Computed values

Compound  Symmetry  System  Method  Remark  Result
TaCo  Pm-3m  -2% biaxial strain in the (001) plane  SOGGA  not the ground state; doubtful  strain energy -0.307 meV per atom
delafossite silver indium oxide  -  biaxial ε∥ = -2%, (11-20) plane  PBEsol  -  strain energy 9.928 meV per atom; direction-averaged in-plane stress σip (positive for tension) -5.320 GPa
Bi2Sb2STe5  P2/m, monoclinic  biaxial ε∥ = +1.5%, (001) plane  PET-MAD-S 1.6+D3(BJ) (machine-learned potential)  -  strain energy 2.836 meV per atom; direction-averaged in-plane stress σip (positive for tension) 0.913 GPa
β-tungsten  -  +1% uniaxial strain parallel to [111]  GFN1-xTB (tight binding)  -  strain energy 0.447 meV per atom; uniaxial stress (tension positive) 0.803 GPa
W3Mo4 intermetallic  Fmm2, orthorhombic  -0.8% uniaxial strain parallel to [001]  MACE-MPA-0 (machine-learned potential)  -  strain energy 1.091 meV per atom; uniaxial stress (tension positive) -2.770 GPa
X2 phase YSO  -  biaxial ε∥ = +1.5%, (010) plane  PET-MAD-S 1.6 (machine-learned potential)  -  strain energy 4.707 meV per atom; direction-averaged in-plane stress σip (positive for tension) 3.615 GPa
gallium aluminum indium nitride Ga4AlInN6  R3, rhombohedral  biaxial ε∥ = +1%, (11-20) plane  GFN1-xTB (tight binding)  -  strain energy 1.548 meV per atom; direction-averaged in-plane stress σip (positive for tension) 1.813 GPa
In7GaP2As6  Pmm2, orthorhombic  (001)-plane biaxial strain: +2%, cell clamped out of plane  PET-OMat-S (machine-learned potential)  -  strain energy 7.671 meV per atom; direction-averaged in-plane stress σip (positive for tension) 2.089 GPa
Sc6TeSe  Amm2, orthorhombic  biaxial ε∥ = +2%, (001) plane  PBEsol  -  strain energy 8.268 meV per atom; direction-averaged in-plane stress σip (positive for tension) 2.865 GPa
fergusonite LuNbO4  C2/c  +1% uniaxial strain along [010]  MACE-MPA-0+D3(BJ) (machine-learned potential)  -  strain energy 0.720 meV per atom; uniaxial stress (tension positive) 1.907 GPa
CoPdNi3 intermetallic  Imm2, orthorhombic  +2.4% uniaxial strain parallel to [001]  MACE-MPA-0 (machine-learned potential)  -  strain energy 3.834 meV per atom; uniaxial stress (tension positive) 4.038 GPa
FePt2Ni intermetallic  P4/mmm, tetragonal  [110], [001] shear strain component = +2.25%  MACE-MPA-0 (machine-learned potential)  -  strain energy 2.471 meV per atom; τ_shear 2.559 GPa
HfCoSi  Pnma  +1.2% biaxial strain in the (001) plane  PET-OMat-S (machine-learned potential)  -  strain energy 3.499 meV per atom; direction-averaged in-plane stress σip (positive for tension) 3.192 GPa
Pd8AuGe2  C2/m  +1.5% biaxial strain in the (001) plane  MACE-MPA-0 (machine-learned potential)  -  strain energy 3.492 meV per atom; direction-averaged in-plane stress σip (positive for tension) 2.342 GPa
epsilon-tantalum nitride  P-62m, hexagonal  [1-100] axis strained by +3%, remaining dimensions unchanged  r2SCAN  -  strain energy 16.70 meV per atom; uniaxial stress (tension positive) 15.58 GPa
Ga4Al2As3Sb3  P3m1, trigonal  biaxial ε∥ = -1.5%, (0001) plane  MACE-MPA-0 (machine-learned potential)  -  strain energy 4.336 meV per atom; direction-averaged in-plane stress σip (positive for tension) -1.772 GPa
Ru3CoAgAl4  Fmm2  +3.6% biaxial strain in the (001) plane, other dimensions held  SevenNet-l3i5 (machine-learned potential)  -  strain energy 39.72 meV per atom; direction-averaged in-plane stress σip (positive for tension) 11.33 GPa
MgIn2S4  P63mc  +1% uniaxial strain along [1-100], other dimensions held  SevenNet-l3i5+D3(BJ) (machine-learned potential)  -  strain energy 0.602 meV per atom; uniaxial stress (tension positive) 0.826 GPa
cobalt tantalum silicide Co2TaSi2  I4/mmm, tetragonal  (100)-plane biaxial strain: +2.4%, cell clamped out of plane  PET-OMat-S (machine-learned potential)  -  strain energy 19.81 meV per atom; direction-averaged in-plane stress σip (positive for tension) 9.880 GPa
Pb5CdSe3Te3  P3m1  -3% biaxial strain in the (11-20) plane  PET-MAD-S 1.6 (machine-learned potential)  -  strain energy 11.21 meV per atom; direction-averaged in-plane stress σip (positive for tension) -2.064 GPa
indium titanium fluoride In2TiF6  P-3m1, trigonal  [1-100] axis strained by +2.4%, remaining dimensions unchanged  PBEsol  -  strain energy 0.464 meV per atom; uniaxial stress (tension positive) 0.428 GPa
zinc tin phosphide ZnSnP14  Pnma, orthorhombic  +1.5% uniaxial strain parallel to [010]  WC  -  strain energy 2.037 meV per atom; uniaxial stress (tension positive) 2.206 GPa
Bi6S2Te7  C2/m, monoclinic  biaxial ε∥ = -1.5%, (100) plane  rev-vdW-DF2  -  strain energy 4.295 meV per atom; direction-averaged in-plane stress σip (positive for tension) -1.295 GPa
In5AlAs4Sb2  Pmm2, orthorhombic  [010], [100] shear strain component = +1.8%  r2SCAN  -  strain energy 0.570 meV per atom; τ_shear 0.343 GPa